Simulation summary

Formula, Symmetry, Theory, Result
Mo2WTa2, Fmm2, EAM (force field), modulus of rigidity (Hill average) 102.8 GPa; E_VRH 270.6 GPa; ν (Hill average) 0.317; polycrystalline longitudinal sound velocity 5.077 km s⁻¹; transverse wave speed c_T in a polycrystalline solid 2.630 km s⁻¹; elastic Debye temperature θ_D 344.4 K
Ni5Pd3B4, Cm, MACE-MPA-0 (machine-learned potential), modulus of rigidity (Hill average) 61.59 GPa; E_VRH 166.4 GPa; maximum zone-centre vibrational frequency of the computational cell 507.1 1/cm; ν (Hill average) 0.351; polycrystalline longitudinal sound velocity 5.612 km s⁻¹; transverse wave speed c_T in a polycrystalline solid 2.689 km s⁻¹
AgNi2GaF8, Cmmm, PBEsol, modulus of rigidity (Hill average) 25.59 GPa; E_VRH 71.04 GPa; largest on-site spin moment 1.642 μB; ν (Hill average) 0.388; polycrystalline longitudinal sound velocity 5.235 km s⁻¹; transverse wave speed c_T in a polycrystalline solid 2.239 km s⁻¹
Nb2Hf2CN2, Imm2, PET-OMAD-S (machine-learned potential), modulus of rigidity (Hill average) 128.3 GPa; E_VRH 324.3 GPa; ν (Hill average) 0.264; polycrystalline longitudinal sound velocity 6.025 km s⁻¹; transverse wave speed c_T in a polycrystalline solid 3.414 km s⁻¹; elastic Debye temperature θ_D 486.2 K
CoRhMo2, Pmmm, PET-OMat-S (machine-learned potential), modulus of rigidity (Hill average) 111.7 GPa; E_VRH 291.6 GPa; ν (Hill average) 0.305; polycrystalline longitudinal sound velocity 6.136 km s⁻¹; transverse wave speed c_T in a polycrystalline solid 3.249 km s⁻¹; elastic Debye temperature θ_D 449.9 K
Cu3Sc2, I4/mmm, MACE-MPA-0 (machine-learned potential), modulus of rigidity (Hill average) 44.30 GPa; E_VRH 114.5 GPa; elastic stiffness c11 135.9 GPa; elastic stiffness c12 75.35 GPa; elastic stiffness c13 69.57 GPa; elastic stiffness c33 126.9 GPa
Ga2In3Sb5, I-4m2, MACE-MPA-0 (machine-learned potential), modulus of rigidity (Hill average) 20.37 GPa; E_VRH 53.00 GPa; elastic stiffness c11 77.47 GPa; elastic stiffness c12 18.09 GPa; elastic stiffness c13 36.61 GPa; elastic stiffness c33 61.83 GPa
Si3Ge2C, Cmc21, GFN1-xTB (tight binding), modulus of rigidity (Hill average) 56.01 GPa; E_VRH 143.8 GPa; ΔE_mix vs. P63mc SiC and P63mc SiGe 34.79 meV atom⁻¹; ν (Hill average) 0.283; estimated Vickers hardness (empirical correlation) 8.458 GPa; polycrystalline longitudinal sound velocity 7.083 km s⁻¹
W2S5O, I4/mmm, PBEsol, modulus of rigidity (Hill average) 44.16 GPa; E_VRH 117.7 GPa; ν (Hill average) 0.333; polycrystalline longitudinal sound velocity 5.948 km s⁻¹; transverse wave speed c_T in a polycrystalline solid 2.977 km s⁻¹; elastic Debye temperature θ_D 351.4 K
YCuBC, P4/nmm, SevenNet-0 (machine-learned potential), modulus of rigidity (Hill average) 58.26 GPa; E_VRH 151.3 GPa; elastic stiffness c11 214.3 GPa; elastic stiffness c12 94.63 GPa; elastic stiffness c13 82.17 GPa; elastic stiffness c33 187.1 GPa
CoMn2V, Fm-3m, MACE-MPA-0 (machine-learned potential), modulus of rigidity (Hill average) 63.66 GPa; E_VRH 156.4 GPa; elastic stiffness c11 158.8 GPa; elastic stiffness c12 64.62 GPa; elastic stiffness c44 77.90 GPa; ν (Hill average) 0.229
Pb3SrO4, Pm-3m, SevenNet-0 (machine-learned potential), modulus of rigidity (Hill average) 35.55 GPa; E_VRH 92.65 GPa; maximum zone-centre vibrational frequency of the computational cell 184.8 1/cm; ν (Hill average) 0.303; polycrystalline longitudinal sound velocity 3.771 km s⁻¹; transverse wave speed c_T in a polycrystalline solid 2.005 km s⁻¹
YNiAl2, Cmcm, MACE-MPA-0 (machine-learned potential), modulus of rigidity (Hill average) 54.11 GPa; E_VRH 132.9 GPa; ν (Hill average) 0.228; polycrystalline longitudinal sound velocity 5.725 km s⁻¹; transverse wave speed c_T in a polycrystalline solid 3.397 km s⁻¹; elastic Debye temperature θ_D 428.6 K
Pd2Pt12MoV, I4/mmm, MACE-MPA-0 (machine-learned potential), modulus of rigidity (Hill average) 77.67 GPa; E_VRH 210.6 GPa; maximum zone-centre vibrational frequency of the computational cell 185.9 1/cm; ΔE_mix vs. P4/mmm VPt6Pd and P4/mmm MoPt6Pd 0.469 meV atom⁻¹; ν (Hill average) 0.356; polycrystalline longitudinal sound velocity 4.373 km s⁻¹
CdSiPAs, Cc, PET-OMat-S (machine-learned potential), modulus of rigidity (Hill average) 34.23 GPa; E_VRH 87.47 GPa; ν (Hill average) 0.278; polycrystalline longitudinal sound velocity 5.018 km s⁻¹; transverse wave speed c_T in a polycrystalline solid 2.784 km s⁻¹; elastic Debye temperature θ_D 323.9 K
Ti2Zr4BSb2, Amm2, PET-OMat-S (machine-learned potential), modulus of rigidity (Hill average) 69.30 GPa; E_VRH 173.7 GPa; maximum zone-centre vibrational frequency of the computational cell 451.0 1/cm; ΔE_mix vs. P-62m Ti6BSb2 and P-62m Zr6BSb2 -26.53 meV atom⁻¹; ν (Hill average) 0.253; polycrystalline longitudinal sound velocity 5.560 km s⁻¹
NiPdRu2SiGe3, Cm, PET-OMat-S (machine-learned potential), modulus of rigidity (Hill average) 64.40 GPa; E_VRH 169.6 GPa; maximum zone-centre vibrational frequency of the computational cell 366.5 1/cm; ΔE_mix vs. Pm Ru2PdNiGe4 and Pm Ru2PdNiSi4 7.358 meV atom⁻¹; ν (Hill average) 0.317; polycrystalline longitudinal sound velocity 5.273 km s⁻¹
B4PAsBiSb, Pm, PET-OMAD-S (machine-learned potential), modulus of rigidity (Hill average) 73.36 GPa; E_VRH 181.4 GPa; maximum zone-centre vibrational frequency of the computational cell 758.2 1/cm; ΔE_mix vs. R3m B4PAsSb2 and R3m B4PAsBi2 1.441 meV atom⁻¹; ν (Hill average) 0.236; polycrystalline longitudinal sound velocity 5.774 km s⁻¹
AuPS2, Pm, PET-OMat-S+D3(BJ) (machine-learned potential), modulus of rigidity (Hill average) 15.97 GPa; E_VRH 40.56 GPa; ν (Hill average) 0.270
Ti3Pd2PtIn3, P-62m, MACE-MPA-0 (machine-learned potential), modulus of rigidity (Hill average) 35.42 GPa; E_VRH 96.48 GPa; elastic stiffness c11 200.1 GPa; elastic stiffness c12 116.5 GPa; elastic stiffness c13 97.12 GPa; elastic stiffness c33 109.3 GPa
Ag2SiSe3, Cmc21, SevenNet-l3i5 (machine-learned potential), modulus of rigidity (Hill average) 10.11 GPa; E_VRH 28.09 GPa; ν (Hill average) 0.389; polycrystalline longitudinal sound velocity 3.260 km s⁻¹; transverse wave speed c_T in a polycrystalline solid 1.391 km s⁻¹; elastic Debye temperature θ_D 159.1 K
Ga3PdSc2, P63/mmc, PET-OMat-S (machine-learned potential), modulus of rigidity (Hill average) 51.45 GPa; E_VRH 130.9 GPa; elastic stiffness c11 157.5 GPa; elastic stiffness c12 59.88 GPa; elastic stiffness c13 63.07 GPa; elastic stiffness c33 177.7 GPa
Al2Ag2Ba, P4/nmm, PET-OMat-S (machine-learned potential), modulus of rigidity (Hill average) 10.17 GPa; E_VRH 28.52 GPa; elastic stiffness c11 73.68 GPa; elastic stiffness c12 24.40 GPa; elastic stiffness c13 47.79 GPa; elastic stiffness c33 51.84 GPa
Al2CuAsSe2, I-4m2, PET-OMat-S (machine-learned potential), modulus of rigidity (Hill average) 31.86 GPa; E_VRH 82.17 GPa; elastic stiffness c11 116.6 GPa; elastic stiffness c12 29.57 GPa; elastic stiffness c13 50.59 GPa; elastic stiffness c33 91.38 GPa